Computed values

rev-vdW-DF2 predicts that CH$_3$ adsorbed on Ru(10$\bar{1}$5) precovered with 1.2 chd per nm² (1.69 nm² cell, chd: 1,3-cyclohexadiene) has a nearest surface Ru distance from adsorbate C of 2.15 Å, a nearest surface Ru distance from adsorbate H of 1.99 Å and a length of the longest C-H bond within the adsorbed species of 1.15 Å.

DFT-HSE06 predicts that Sn-site Ti in rutile SnO$_2$ (net magnetization 1 μB (q = +1), 0 μB (q = 0)) (remark: such energies were too low in their lab check) has a classical (Franck-Condon) emission energy for radiative electron capture at charge +1 of 1.31 eV and a vertical valence-band-to-defect transition energy, initial charge +1 of 1.55 eV.

DFT-r2SCAN predicts that GaAlAs$_2$ (P-4m2) containing 1.4×10²¹ Si atoms/cm³ in place of 6.25% of the As atoms (non-SOC calculation, ordered alloy host at its undoped r2SCAN lattice constants, periodic neutral impurity array) (remark: the same calculation in HSE06 missed its lab check) has a ΔE$_{BM}$ (pristine host, rigid-band model, equal hole density) of 0.392 eV, a hole optical mass from rigid-band filling of the pure host to the same carrier concentration of 0.510 m0 and an unscreened plasma frequency ħω_p (rigid-band model of the undoped host, same hole density) of 1.92 eV.

DFT-r2SCAN predicts that an In atom (bonded to 5 O; 3.17 Å from the defect) at an O vacancy with one H 2.1 Å away (charge -1; as H on metal; the missing O was bonded to 2 Ga and 1 Zn; the metals nearest to the vacant site are Ga at 1.4 Å, Ga at 1.4 Å, Zn at 2.1 Å, In at 3.1 Å and Zn at 3.1 Å) in amorphous phase of In-Ga-Zn-O with 1:1:2 cation stoichiometry (remark: such values missed their lab check, which had only other elements; a learned potential made the glass; metals trap two of the electrons, and in HSE06 such forms are almost never as stable as charge +1; the sign means little, as η is near 1) has a ¹¹⁵In quadrupolar coupling constant C_Q of -198 MHz and an electric field gradient asymmetry parameter of 0.93.

r2SCAN ΔSCF gives an O atom (of a hydroxyl; neighbours In at 2.11 Å (which has 6 O), In at 2.20 Å (6 O), In at 2.33 Å (6 O); H at 0.974 Å; 0.97 Å from the defect) at interstitial H (charge +1; as a hydroxyl; nearest metals In at 2.5 Å, In at 2.6 Å, In at 2.6 Å, In at 3.0 Å and In at 3.4 Å) in In$_2$O$_3$ with an amorphous structure (remark: a learned potential made the glass; without the cell's charged background, about 0.2 eV higher per unit of positive charge) an O 1s binding energy relative to the average for oxygen in the defect-free film of 2.38 eV.

r2SCAN+rVV10 predicts that an orthorhombic (Pca2_1) Hf$_{0.5}$Zr$_{0.5}$O$_2$(111) ferroelectric capacitor with Ru(0001) electrodes at zero bias (6 cation planes thick, ordered alloy, hcp Ru strained to fit the film, abrupt single-domain model, polarization counted from cubic fluorite, with Ta in place of the metal of the electrode's first plane at its top interface, at the top electrode) (remark: this method missed its lab check; an electrode reconstructed; includes any change in the interface's bonding) has a ferroelectric modulation of the electron barrier height (polarisation away from minus towards the electrode) of 0.06 eV and a λ$_{eff}$ of 0.008 Å.

PBE0-D3(BJ)//ωB97X-D3(BJ) gives the vapor-phase conversion of CoCl$_2$ and Si$_2$H$_6$ into CoHCl and SiH$_3$SiH$_2$Cl by exchange of ligands (remark: not checked against measurements; the saddle lies below the separated products) a H(TS) − H(separated reactants) at 298 K on the quartet path of 36.9 kJ/mol.

transition-state theory on RPBE//r2SCAN+rVV10 gives the etch step O2(g) → 2 O (each on 1 Ti) (O2 breaking its O-O bond) on unpassivated TiN(100) surface (cell area 1.16 nm²) (remark: not checked against measurements) a log10 of the rate constant (s⁻¹) from the adsorbed state at 25 °C of 10.7 and a log10 of the rate constant (s⁻¹) from the adsorbed state at 250 °C of 11.8.

DFT-r2SCAN gives Ti-site Tc in antiferrodistortive TiSrO$_3$ (net magnetization 1 μB (q = +2), 2 μB (q = +1)) (remark: the carrier changes its orbital on the way; depends on the cell's size; may include a distortion of the host itself; from an extrapolated curve; such barriers missed their lab check, and real ones can be far lower) a classical barrier to electron trapping by the defect in charge state +2, from configuration-coordinate curves of 0.08 eV and a hole capture barrier E$_b$ (classical, CCD, initial charge state q = +1) of 0.02 eV.

r2SCAN+rVV10 on rev-vdW-DF2 geometries predicts that an ordered monolayer of the amine C10H6F17N (R-NH2 → RNH2*, R = 1H,1H,2H,2H-perfluorodecyl) on bare Ta(110) substrate (packing density 3.72 molecules/nm², 2 per supercell) (remark: this kind of calculation missed its lab check; such changes were mostly too negative) has a work-function modification Δϕ due to the coating of -1.41 eV.

harmonic transition-state theory on r2SCAN+rVV10//rev-vdW-DF2 predicts that the elementary step SiHCl$_3$* → SiHCl$_2$* + Cl* on TaSi$_2$(10$\bar{1}$2) (Si termination) with CH$_3$ pre-adsorbed at 7.9 per nm² (A = 1.53 nm²) (remark: the same calculation in rev-vdW-DF2 missed its lab check on clean surfaces' barriers; the surface itself rearranges; the layer rearranges into a higher form than its reference, and a lower one may exist; an adsorbed state may be short-lived; the layer has a lower arrangement that the search missed; the barrier may be too high, as the path starts above the reactants' lowest state; the barrier may be too low, as DFT didn't follow the whole path) has a log10(k$_{rev}$/s⁻¹) at 300 °C, per site at unit coverages of -6.6.

r2SCAN ΔSCF on HSE06 geometries predicts that an In atom (bonded to 5 O at 2.07 to 2.25 Å; 3.3 Å from the defect's centre; 0.6 Å into the amorphous InGaZn4O7 from the interface) at an O vacancy (charge 0; 2.0 Å into the amorphous InGaZn4O7 from the interface) in a stack of non-crystalline HfO$_2$ layer over a non-crystalline InGaZn$_4$O$_7$ underlayer (remark: atoms' shifts narrowly missed their lab check; one small model of the interface; includes a wider rearrangement of the stack; atoms move off their sites) has an In 3d binding energy shift relative to the average inside the defect-free amorphous InGaZn$_4$O$_7$ of 0.29 eV.

TASK predicts that interstitial H near the amorphous Al$_2$O$_3$/β-Ga$_2$O$_3$($\bar{2}$01) interface (4.3 Å into the β-Ga2O3 from interface 1, bonded to 1 O at charge +1, bonded to 2 Ga at charge -1) (remark: one site in one model; the same calculation in HSE06 missed its lab check) has an E(+1/-1) − E$_V$(β-Ga$_2$O$_3$) of 3.77 eV.

DD-r2SCAN predicts that Be on Si's site next to Ti on Si's site in 4H-SiC in P63mc (on the hexagonal site of Si and the quasi-cubic site of Si, net spin 1 μB at charge -1 and 0 μB at charge -2) (remark: the carrier changes its orbital on the way; such barriers missed their lab check, and real ones can be far lower) has a classical barrier to electron trapping by the defect in charge state -1, from configuration-coordinate curves of 0.79 eV, a Marcus barrier for electron capture in charge state -1 of 1.14 eV and a hole capture barrier from Marcus theory (initial charge state -2) of 0.16 eV.

ωB97M-V with measured sublimation enthalpies and rev-vdW-DF2's formation energy of the solid predicts that the reaction Ru(EtCp)2(g) + 5/6 [AlH(CH3)2]3(g) → RuAl(s) + 3/2 AlH2(CH3)(g) + 2 cyclo[C(CHCH3)CHCHCHCH](g) + 7/4 C2H4(g) + 5/2 H2(g) (remark: this method missed its lab check) has a 298 K reaction enthalpy of 5.42 eV.

r2SCAN + transition-state theory with a kT/h prefactor predicts that a Ge dangling bond (backed by three Ge) near the interface of GeO2 on Ge(001) (1.5 Å into the Ge from interface 2, total charge -1, reaction: Ge-H → bare Ge + H in a nearby bond) (remark: one path at one site in one model; the bonds that change differ from those named; the products have a lower arrangement; not checked against measurements) has a log10 of the ZPE-corrected reverse rate constant in s⁻¹ at 125 °C of 10.3 and a log10 of the ZPE-corrected reverse rate constant in s⁻¹ at 400 °C of 11.6.

ωB97M-V/SMD//B3LYP-D4 predicts that the aqueous cleavage of the Si-N bond of Si(OH)3-NH2 (a cluster model of silicon nitride) by HF2⁻ (no further explicit waters, etchant at 1 mol/L, associative path) (remark: this method missed its lab check; with so few waters the separated reactants lie too high, so the etchant seems too reactive) has an electronic energy change on forming the reactant complex from the isolated reactants of -45.8 kJ/mol, a relative electronic energy of TS1 (Si–F bond forming, separated reactants = 0) of -10.0 kJ/mol, an electronic energy of formation of the first intermediate (adduct) from the isolated reactants of -38.4 kJ/mol, an electronic energy change from the isolated reactants to transition state 2 (hydrogen transfer) of -7.3 kJ/mol, an electronic energy of the adduct intermediate IM2 with respect to the separated reactants of -79.8 kJ/mol and a TS3 electronic energy (Si-N bond breaks, vs. free reactants) of -56.8 kJ/mol.

DFT-r2SCAN gives a metal with a share of the trapped electrons at an O vacancy (charge 0) in amorphous indium zinc oxide with an atomic In:Zn ratio of 1:3 (remark: such values missed their lab check, which had only other elements; a learned potential made the glass; most sites may ionize in a larger cell; some sites include a lasting rearrangement of the glass) a mean magnitude of the ¹¹⁵In quadrupolar coupling constant C_Q over the 5 sites coordinated by 5 O of 210 MHz.

optB88-vdW//rev-vdW-DF2 gives the reaction Zr(N(CH3)2)2(Cp)* → Zr(N(CH3)2)2* + (Cp)* on Al-terminated D023-ZrAl3(110) (remark: this method puts whole depositions too far uphill) a ΔE$_{rxn}$ (species adsorbed separately) of 0.90 eV.

HSE06-D3(BJ)//r2SCAN+rVV10 with a CCSD(T) cluster correction predicts that the etch step (*O)3Si(OCH3) + H2O(g) → (*O)2Si(OCH3)(OH) + *OH (H2O breaking the Si-O back bond) on (101) α-cristobalite SiO$_2$ bearing 4.9 OCH$_3$ groups per nm² (in-plane cell area of 1.63 nm²) (remark: r2SCAN+rVV10 missed its lab check on barriers) has a ΔE‡ relative to the adsorbed reactants of 1.95 eV, a transition-state energy relative to the separated reactants of 1.58 eV and a reverse activation energy of 1.20 eV.

harmonic transition-state theory on rev-vdW-DF2 predicts that the reaction Al(CH3CH(CH2)CH3)2* + Ni(tmeda)Cl2* → Al(CH3CH(CH2)CH3)2Cl* + Ni(tmeda)Cl* on Al-terminated NiAl(100) (tmeda: tetramethylethylenediamine) (remark: this method missed its lab check on barriers; the saddle has no imaginary mode on a rigid slab; the barrier may be far too high, as the path may not begin at the reactant's lowest pose) has a log10 k$_{fwd}$ (s⁻¹ per site, unit coverages) at 200 °C of 3.3, a log10 k$_{fwd}$ (s⁻¹ per site, unit coverages) at 300 °C of 5.3, a log10 k$_{fwd}$ (s⁻¹ per site, unit coverages) at 400 °C of 6.6 and a log10(k$_{rev}$/s⁻¹) at 300 °C, per site at unit coverages of 4.4.

DFT-r2SCAN predicts that an O atom (bonded to 4 In; 3.52 Å from the defect) at an O vacancy holding one H (charge +1; as H on metal; the missing O was bonded to 1 In and 2 Ga; nearest metals Ga at 1.7 Å, Ga at 2.2 Å, In at 2.3 Å, In at 3.0 Å and Zn at 3.4 Å) in amorphous In-Ga-Zn oxide (In:Ga:Zn = 2:1:1) (remark: such values missed their lab check; a learned potential made the glass) has a C_Q (e²qQ/h) of ¹⁷O of 2.20 MHz and an electric field gradient asymmetry parameter of 0.85.

DFT-HSE06 predicts that Te-site Ge in cubic CdMg$_3$Te$_4$ in P$\bar{4}$3m (chemically ordered alloy) has a minimum Ge–Te interatomic distance in charge state +4 of 2.76 Å, a distance of the Ge atom from the lattice site, charge +4 of 2.36 Å, a minimum Ge–Cd interatomic distance in charge state +2 of 2.56 Å, a distance of the Ge atom from the lattice site, charge +2 of 2.31 Å, a minimum Ge–Cd interatomic distance in charge state 0 of 2.63 Å and a distance of the Ge atom from the lattice site, charge 0 of 0.10 Å.

r2SCAN on HSE06 geometries gives a Mg–Al defect pair (Mg$_{C}$–Al$_{C}$) in cubic diamond (C) (charge 0, spin 1/2, about Cs symmetry, nucleus: C with 4 C at 1.51 to 1.55 Å, 1.51 Å from the atom with the most spin, mean of 2 alike) a Voronoi spin population of the atom of 0.000 electrons.

DFT-HSE06 gives an extra carbon atom in an interstitial position near the SiO$_2$/SiC(1$\bar{1}$00) boundary (4H polytype) (located 1.1 Å inside the amorphous SiO$_2$ layer from interface 1, coordinated by 1 C + 1 O at charge +2 and by 1 O at charge -2) (remark: one site in one model; its rebonding leaves an atom further out short of a bond; this method missed its lab check) an isotropic part of the C$\bar{1}$3 hyperfine tensor on the atom with the most spin, charge state -1 of 349.3 MHz.

transition-state theory with Eckart tunneling on CCSD(T)//ωB97X-D3(BJ) predicts that the homogeneous gas-phase silylation step RuCl4 + SiH2Cl2 → Ru(SiHCl2)Cl3 + HCl (remark: not checked against measurements; a ground state's spin is unsure; part of the path wasn't followed, so the barrier may be higher; needs a change of spin, so may be far slower; a path in another spin may be far faster; its basis overbinds saddles with such heavy atoms, so the barrier is probably too low) has a log10 of the high-pressure-limit rate constant (cm³ molecule⁻¹ s⁻¹) for the singlet pathway at 100 °C of -23.4, a log10 of the high-pressure-limit rate constant (cm³ molecule⁻¹ s⁻¹) for the singlet pathway at 200 °C of -21.5, a log10 of the high-pressure-limit rate constant (cm³ molecule⁻¹ s⁻¹) for the singlet pathway at 300 °C of -20.2 and a log10 of the high-pressure-limit rate constant (cm³ molecule⁻¹ s⁻¹) for the singlet pathway at 400 °C of -19.2.

r2SCAN on HSE06 geometries gives a H–La defect pair (H$_{i}$–La$_{Hf}$) in orthorhombic HfO$_2$ in Pca2$_1$ (charge +1, spin 1/2, about C1 symmetry, nucleus: Hf with 7 O at 2.02 to 2.26 Å, 4.02 Å from the atom with the most spin) (remark: a lower, rearranged state exists; the electron may be partly the host's own) a Voronoi spin population of the atom of 0.006 electrons.

ωB97M-V/C-PCM//B3LYP-D4 predicts that the aqueous cleavage of the Ge-Si bond of Ge(OH)2-Si on an edge of a ten-atom cage cut from silicon and capped with H, as on a (100) face, with Si elsewhere (a cluster model of SiGe) by water (direct reaction in pure water with 3 more waters included explicitly, no intermediate adduct) (remark: this method missed its lab check) has a reactant-complex free energy at 25 °C, referenced to the free reactants of 2.7 kJ/mol, a Gibbs free energy of the intermediate (bond cleaved, new group on the central atom) relative to the separated reactants at 25 °C of 132.8 kJ/mol, a Gibbs free energy of the second transition state (H transfer) relative to the separated reactants at 25 °C of 132.9 kJ/mol and a relative free energy of the product complex (PC) at 25 °C, with the sum of the isolated reactants set to zero of 14.6 kJ/mol.

DFT-r2SCAN gives (100) cleavage through a layer of substitutional In on Cu sites in cubic Cu in Fm$\bar{3}$m (In coverage 3.92 atoms nm⁻² or 1 per 4 primitive 1×1 cells, no net cell charge, cleavage through a 1.79 Å interlayer gap) an unrelaxed E$_{sep}$ (opening δ = 0.25 Å) of 0.231 J/m², an unrelaxed E$_{sep}$ (opening δ = 0.45 Å) of 0.591 J/m², an unrelaxed E$_{sep}$ (opening δ = 0.55 Å) of 0.788 J/m², an unrelaxed E$_{sep}$ (opening δ = 0.65 Å) of 0.987 J/m², an unrelaxed E$_{sep}$ (opening δ = 0.9 Å) of 1.450 J/m² and an unrelaxed E$_{sep}$ (opening δ = 1.4 Å) of 2.133 J/m².

ωB97X-D3(BJ) predicts that the vapor-phase conversion of HfHI$_3$ and BH$_3$ into HfH$_2$I$_2$ and BH$_2$I by exchange of ligands has a length of the newly formed Hf–H bond in the first product of 1.83 Å, a MBO(Hf–H) for the new bond in the first product of 0.98, a first product's Hirshfeld charge on hafnium of 0.55 e, a length of the newly formed B–I bond in the second product of 2.10 Å, a Mayer bond order (MBO) of the newly formed B–I bond in the second product of 1.36 and a net charge on B in the second product from Hirshfeld population analysis of 0.12 e.

rev-vdW-DF2 gives N$_2$ adsorbed on the Rh(111) surface with 1.9 preadsorbed Cp ligands per nm² (A = 1.57 nm²) a net adsorbate charge (Bader partitioning of the electron density) of -0.24 e, an adsorption-induced work function shift Δφ of 0.12 eV and a highest-frequency harmonic mode of the adsorbate of 2126 cm^-1.

HISS predicts that a N–Al defect pair (N$_{Si}$–Al$_{Si}$) in diamond cubic Si in Fd$\bar{3}$m (net magnetization 0 μB (q = 0), 1 μB (q = -1)) (remark: this method missed its lab check) has a (−/0) level relative to the valence band maximum of 1.18 eV and a (−/0) level's depth below the conduction band minimum of 0.24 eV.